First-principles data

formula & space group & system & theory & result \\
\hline
Au$_{2}$AgCu$_{2}$Zn$_{2}$ & C2/m & - & BEEF-vdW & electronic density of states near the Fermi level (within about 0.2 eV) 0.280 states/eV per atom \\
ScRuZn$_{5}$ & P4/mmm & biaxially strained by -1.2% in the (001) plane & DFT (LDA) & electronic density of states near the Fermi level (within about 0.2 eV) 0.611 states/eV per atom \\
Ba$_{2}$IrPtSe$_{6}$ & Fm$\bar{3}$m & external pressure of 4 GPa & DFT (r2SCAN) & electronic density of states near the Fermi level (within about 0.2 eV) 1.043 states/eV per atom \\
Ta$_{2}$Ru$_{4}$CoNi & P4/mmm & -3% uniaxial deformation along [001] & DFT-PBEsol & electronic density of states near the Fermi level (within about 0.2 eV) 1.046 states/eV per atom; uniaxial stress σ (positive in tension) -5.237 GPa \\
Zr$_{2}$MnAg & P4/mmm & external pressure of 7.5 GPa & PBEsol+SOC & electronic density of states near the Fermi level (within about 0.2 eV) 0.889 states/eV per atom \\
ZrV$_{2}$N & Cmmm & external pressure of 10 GPa & DFT-PBEsol & electronic density of states near the Fermi level (within about 0.2 eV) 0.946 states/eV per atom; average electron speed at the Fermi level 2.272 10⁵ m/s \\
TiNb$_{3}$CN$_{3}$ & P3m1 & -3.6% [11$\bar{2}$0] uniaxial strain, lateral dimensions fixed & vdW-DF3-opt2 & electronic density of states near the Fermi level (within about 0.2 eV) 0.405 states/eV per atom \\
Nb$_{3}$Ni$_{2}$ & P6$_{3}$/mmc & in the Nb$_{3}$Pt$_{2}$ lattice & MS0 & electronic density of states near the Fermi level (within about 0.2 eV) 1.291 states/eV per atom \\
Mg$_{4}$RhPd$_{2}$Ag & R$\bar{3}$m & +3% equibiaxial strain in (0001), other strain components zero & DFT-PBEsol & electronic density of states near the Fermi level (within about 0.2 eV) 0.437 states/eV per atom; E(ε) − E(0) 20.03 meV per atom; mean in-plane stress σ$_{∥}$ (positive = tensile) 6.370 GPa \\
HfMoS3Te & P3m1 & - & MS-PBEl & electronic density of states near the Fermi level (within about 0.2 eV) 0.420 states/eV per atom \\
V$_{3}$Al & Pm$\bar{3}$n & biaxially strained by +1.5% in the (001) plane & BEEF-vdW & electronic density of states near the Fermi level (within about 0.2 eV) 1.730 states/eV per atom; mean in-plane stress σ$_{∥}$ (positive = tensile) 1.499 GPa \\
TiCu$_{2}$ & Cmcm & +1.5% uniaxial deformation along [001] & hybrid DFT (HSE06) & electronic density of states near the Fermi level (within about 0.2 eV) 0.188 states/eV per atom; E(ε) − E(0) 1.916 meV per atom; uniaxial stress σ (positive in tension) 3.118 GPa \\
Co2AgNi5 & P2 & - & WC & electronic density of states near the Fermi level (within about 0.2 eV) 1.262 states/eV per atom; spin polarisation of the electronic states near the Fermi level -73.26 %; maximum atom-resolved spin moment 1.769 μB \\
Nb$_{3}$Pd$_{2}$ & I4/mmm & - & DFT-PBEsol & electronic density of states near the Fermi level (within about 0.2 eV) 0.743 states/eV per atom \\
PdCu$_{4}$In$_{3}$ & P3m1 & - & DFT-PBEsol & electronic density of states near the Fermi level (within about 0.2 eV) 0.382 states/eV per atom \\
Rh4CuAl3 & R-3m & +1% uniaxial strain along [1-100], other dimensions held & SG4 & electronic density of states near the Fermi level (within about 0.2 eV) 0.378 states/eV per atom \\